Simulation summary

[PBEsol] pseudomorphic Au film on Re(0001) (remark: the same calculation in r2SCAN+rVV10 missed its lab check on wetting): energy per atom to add monolayer 1 from the unstrained bulk metal (negative if it wets) = -0.48 eV, energy per atom to add monolayer 2 from the unstrained bulk metal = -0.03 eV, energy per atom to add monolayer 3 from the unstrained bulk metal = 0.02 eV, change in surface energy from the first monolayer, against the bulk metal = -1.18 J/m², binding energy per atom of the first monolayer against free atoms (positive if bound) = 4.22 eV, energy per atom to bury the first monolayer under the substrate's top layer = 1.61 eV
[rev-vdW-DF2] pseudomorphic Ir on bare TiN(111), ending in Ti (remark: the same calculation in r2SCAN+rVV10 missed its lab check on wetting; the slab's magnetism may be an artefact): energy per atom to add monolayer 1 from the unstrained bulk metal (negative if it wets) = -0.80 eV, energy per atom to add monolayer 2 from the unstrained bulk metal = 1.07 eV, energy per atom to add monolayer 3 from the unstrained bulk metal = 0.33 eV, change in surface energy from the first monolayer, against the bulk metal = -1.67 J/m², binding energy per atom of the first monolayer against free atoms (positive if bound) = 8.51 eV
[rev-vdW-DF2] pseudomorphic Rh film on Ag(111) (remark: the same calculation in r2SCAN+rVV10 missed its lab check on wetting): energy per atom to add monolayer 1 from the unstrained bulk metal (negative if it wets) = 1.09 eV, energy per atom to add monolayer 2 from the unstrained bulk metal = 0.14 eV, energy per atom to add monolayer 3 from the unstrained bulk metal = 0.19 eV, change in surface energy from the first monolayer, against the bulk metal = 2.40 J/m², binding energy per atom of the first monolayer against free atoms (positive if bound) = 5.02 eV, energy per atom to bury the first monolayer under the substrate's top layer = -0.44 eV
[r2SCAN+rVV10] pseudomorphic Al on Zn(0001) (remark: this method missed its lab check on wetting): energy per atom to add monolayer 1 from the unstrained bulk metal (negative if it wets) = 0.33 eV, energy per atom to add monolayer 2 from the unstrained bulk metal = 0.18 eV, energy per atom to add monolayer 3 from the unstrained bulk metal = 0.17 eV, change in surface energy from the first monolayer, against the bulk metal = 0.90 J/m², binding energy per atom of the first monolayer against free atoms (positive if bound) = 3.41 eV, energy per atom to bury the first monolayer under the substrate's top layer = -0.04 eV
[r2SCAN+rVV10] pseudomorphic Pt film on Mg(0001) (remark: this method missed its lab check on wetting): energy per atom to add monolayer 1 from the unstrained bulk metal (negative if it wets) = 0.11 eV, energy per atom to add monolayer 2 from the unstrained bulk metal = 1.03 eV, energy per atom to add monolayer 3 from the unstrained bulk metal = 0.14 eV, change in surface energy from the first monolayer, against the bulk metal = 0.20 J/m², binding energy per atom of the first monolayer against free atoms (positive if bound) = 6.00 eV, energy per atom to bury the first monolayer under the substrate's top layer = -1.10 eV
[PBEsol] pseudomorphic Os film on Pd(110) (remark: the same calculation in r2SCAN+rVV10 missed its lab check on wetting): energy per atom to add monolayer 1 from the unstrained bulk metal (negative if it wets) = 1.72 eV, energy per atom to add monolayer 2 from the unstrained bulk metal = -0.25 eV, energy per atom to add monolayer 3 from the unstrained bulk metal = 0.31 eV, change in surface energy from the first monolayer, against the bulk metal = 2.60 J/m², binding energy per atom of the first monolayer against free atoms (positive if bound) = 7.74 eV, energy per atom to bury the first monolayer under the substrate's top layer = -0.92 eV
[rev-vdW-DF2] pseudomorphic Os film on Ru(0001) (remark: the same calculation in r2SCAN+rVV10 missed its lab check on wetting): energy per atom to add monolayer 1 from the unstrained bulk metal (negative if it wets) = 0.11 eV, energy per atom to add monolayer 2 from the unstrained bulk metal = 0.00 eV, energy per atom to add monolayer 3 from the unstrained bulk metal = 0.02 eV, change in surface energy from the first monolayer, against the bulk metal = 0.28 J/m², binding energy per atom of the first monolayer against free atoms (positive if bound) = 8.60 eV, energy per atom to bury the first monolayer under the substrate's top layer = -0.13 eV
[RPBE] pseudomorphic Ag on Os(0001) (remark: the same calculation in r2SCAN+rVV10 missed its lab check on wetting): energy per atom to add monolayer 1 from the unstrained bulk metal (negative if it wets) = -0.24 eV, energy per atom to add monolayer 2 from the unstrained bulk metal = 0.06 eV, energy per atom to add monolayer 3 from the unstrained bulk metal = 0.12 eV, change in surface energy from the first monolayer, against the bulk metal = -0.59 J/m², binding energy per atom of the first monolayer against free atoms (positive if bound) = 2.26 eV, energy per atom to bury the first monolayer under the substrate's top layer = 1.66 eV
[PBEsol] pseudomorphic Zn film on V(100) (remark: the same calculation in r2SCAN+rVV10 missed its lab check on wetting): energy per atom to add monolayer 1 from the unstrained bulk metal (negative if it wets) = -0.68 eV, energy per atom to add monolayer 2 from the unstrained bulk metal = -0.08 eV, energy per atom to add monolayer 3 from the unstrained bulk metal = 0.07 eV, change in surface energy from the first monolayer, against the bulk metal = -1.24 J/m², binding energy per atom of the first monolayer against free atoms (positive if bound) = 2.26 eV, energy per atom to bury the first monolayer under the substrate's top layer = 1.29 eV
[PBEsol] pseudomorphic V on monolayer WS2 (remark: the same calculation in r2SCAN+rVV10 missed its lab check on wetting): energy per atom to add monolayer 1 from the unstrained bulk metal (negative if it wets) = 1.74 eV, energy per atom to add monolayer 2 from the unstrained bulk metal = 0.37 eV, energy per atom to add monolayer 3 from the unstrained bulk metal = 0.47 eV, change in surface energy from the first monolayer, against the bulk metal = 3.26 J/m²
[RPBE] pseudomorphic W film on Mg(0001) (remark: the same calculation in r2SCAN+rVV10 missed its lab check on wetting): energy per atom to add monolayer 1 from the unstrained bulk metal (negative if it wets) = 3.01 eV, energy per atom to add monolayer 2 from the unstrained bulk metal = -0.60 eV, energy per atom to add monolayer 3 from the unstrained bulk metal = 1.17 eV, change in surface energy from the first monolayer, against the bulk metal = 5.33 J/m², binding energy per atom of the first monolayer against free atoms (positive if bound) = 4.65 eV, energy per atom to bury the first monolayer under the substrate's top layer = -1.01 eV
[RPBE] pseudomorphic Nb film on Ag(100) (remark: the same calculation in r2SCAN+rVV10 missed its lab check on wetting): energy per atom to add monolayer 1 from the unstrained bulk metal (negative if it wets) = 1.55 eV, change in surface energy from the first monolayer, against the bulk metal = 2.80 J/m², binding energy per atom of the first monolayer against free atoms (positive if bound) = 4.84 eV, energy per atom to bury the first monolayer under the substrate's top layer = -0.81 eV
[PBEsol] pseudomorphic Os film on Ni(110) (remark: the same calculation in r2SCAN+rVV10 missed its lab check on wetting; the program warned about an electronic state): energy per atom to add monolayer 1 from the unstrained bulk metal (negative if it wets) = 1.13 eV, energy per atom to add monolayer 3 from the unstrained bulk metal = 1.04 eV, change in surface energy from the first monolayer, against the bulk metal = 2.13 J/m², binding energy per atom of the first monolayer against free atoms (positive if bound) = 8.33 eV, energy per atom to bury the first monolayer under the substrate's top layer = -0.70 eV
[PBEsol] pseudomorphic Re film on Ta(110) (remark: the same calculation in r2SCAN+rVV10 missed its lab check on wetting): energy per atom to add monolayer 1 from the unstrained bulk metal (negative if it wets) = 0.15 eV, energy per atom to add monolayer 2 from the unstrained bulk metal = 0.63 eV, energy per atom to add monolayer 3 from the unstrained bulk metal = 0.16 eV, change in surface energy from the first monolayer, against the bulk metal = 0.32 J/m², binding energy per atom of the first monolayer against free atoms (positive if bound) = 8.64 eV, energy per atom to bury the first monolayer under the substrate's top layer = -0.42 eV
[rev-vdW-DF2] pseudomorphic Au overlayer on single-layer WS₂ (remark: the same calculation in r2SCAN+rVV10 missed its lab check on wetting): energy per atom to add monolayer 1 from the unstrained bulk metal (negative if it wets) = 1.01 eV, energy per atom to add monolayer 2 from the unstrained bulk metal = 0.16 eV, energy per atom to add monolayer 3 from the unstrained bulk metal = -0.04 eV, change in surface energy from the first monolayer, against the bulk metal = 1.86 J/m², binding energy per atom of the first monolayer against free atoms (positive if bound) = 2.36 eV
[rev-vdW-DF2] pseudomorphic W overlayer on single-layer WSe₂ (remark: the same calculation in r2SCAN+rVV10 missed its lab check on wetting; a form with a torn or sheared substrate is lower): energy per atom to add monolayer 1 from the unstrained bulk metal (negative if it wets) = 4.48 eV, energy per atom to add monolayer 2 from the unstrained bulk metal = -1.03 eV, change in surface energy from the first monolayer, against the bulk metal = 7.60 J/m², binding energy per atom of the first monolayer against free atoms (positive if bound) = 4.25 eV